Simulation summary

1. intermetallic YNi₃Al₄ [Im-3m]: DFT-HSE06 (remark: doubtful: it includes the strain energy of another functional's geometry) mixing energy relative to YAl and NiAl in the Pm-3m structure 605.5 meV per atom